a-InGaZnO4 (cooling rate 270 K/ps), O atom (bonded to 1 In, 1 Ga and 1 Zn at 1.84 to 2.08 Å), sample 6, generated by quenching, no defect introduced / r2SCAN (remark: such values missed their lab check; a learned potential made the glass) / C_Q (e²qQ/h) of ¹⁷O 4.36 MHz / quadrupolar asymmetry parameter η_Q 0.33